Crystal, Space group, Case, Functional, Remark, Electronic DOS in a window of about ±0.4 eV centered on the Fermi energy [states/eV per atom]
triclinic HfTaCN, P1, -, r2SCAN+SOC, -, 0.235
C15 HfW2, Fd-3m, "neutral Hf vacancy, 24-atom cell", PBE, -, 0.717
trigonal Ag5Pb2O6, P-31m, "lead-site antimony (Sb(Pb)), 1/4 substitution", LDA, -, 0.092
CuO, P42/mmc, "Ag substituting for Cu, 25% Ag", r2SCAN+rVV10, "doubtful: the average over energy may be far from the value at the Fermi level itself, and can even change the other way", 0.527
cubic PtCu3, Pm-3m, "platinum-site lead (Pb(Pt)), Pb doping level: 25%", PBE, -, 0.271
rhombohedral RuPdSi4, R-3m, -, LAK, -, 0.340
hexagonal PtAs, P6_3/mmc, -, r2SCAN+rVV10, -, 0.458
monoclinic PdPTe, Cm, "neutral tellurium on the palladium site (Te(Pd)), supercell of 24 atoms", LDA, -, 0.393